Simulation summary

When Ti_Hf-F_O in HZO (space group Pc) (polar orthorhombic phase, Hf and Zr in alternate (001) planes, charge 0, spin 1/2, on the O site with 2 Hf and 1 Zr at a mean 2.11 Å, about C1 symmetry, nucleus: Zr with 7 O at 2.04 to 2.25 Å, 3.35 Å from the atom with the most spin) is calculated with r²SCAN on HSE06 geometries (remark: hardly checked against measurements for such a metal; the isotropic part lacks core polarization; in a test radical the isotropic part was over 25% off the all-electron value), the Zr-91 spin-dipolar hyperfine constant A_dip (A∥ = A_iso + 2A_dip) is 0.30 MHz.

When N_O-Ga_Zr in monoclinic zirconia (charge +1, spin 1/2, on the O site with 3 Zr at a mean 2.09 Å, about C1 symmetry, nucleus: Zr with 7 O at 2.01 to 2.38 Å and 1 N at 2.95 Å, 2.95 Å from the atom with the most spin) is calculated with HSE (remark: this charge is never the stable one; the isotropic part lacks core polarization), the Zr-91 spin-dipolar hyperfine constant A_dip (A∥ = A_iso + 2A_dip) is -1.70 MHz.